Computed values

Within r2SCAN+U, BaNi2TiO6 in Ama2 is found to have a volume of 14 Å³ per atom.

Within r2SCAN meta-GGA, Li3PdTe2 in Immm is found to have a volume of 23 Å³ per atom.

BaNi2HfO6 in P1 was studied in r2SCAN+U, where its volume equals 12 Å³ per atom.

Within r2SCAN+rVV10, KP3I4 in P21/c is found to have a volume of 36 Å³ per atom.

Within r2SCAN meta-GGA, barium oxide in P63mc is found to have a volume of 26 Å³ per atom.

CrPoI in C2/m was studied in r2SCAN+rVV10, where its volume equals 31 Å³ per atom.

Within r2SCAN meta-GGA, PtSiO4 in P-31m is found to have a volume of 14 Å³ per atom.

Within r2SCAN meta-GGA, NbMn3Os2 in C2/m is found to have a volume of 15 Å³ per atom.

Within r2SCAN+rVV10, Mn2VTe5 in P-1 is found to have a volume of 26 Å³ per atom.

Within r2SCAN+rVV10, Sb2TeS2 in R3m is found to have a volume of 27 Å³ per atom.

Na2Mn9SiO12 in P3m1 was studied in r2SCAN+U, where its volume equals 13 Å³ per atom.

Within r2SCAN meta-GGA, Zn4MoN4 in P21 is found to have a volume of 13 Å³ per atom.